DFT results

Task: estimate the DFT-PBEsol result for a lithium-on-germanium substitution in tetragonal Zr$_{3}$GeO$_{8}$ in No. 121 (on 1 of 4 sublattice sites).
Answer: total spin magnetic moment of the cell 2.999 μB and largest on-site spin moment 0.276 μB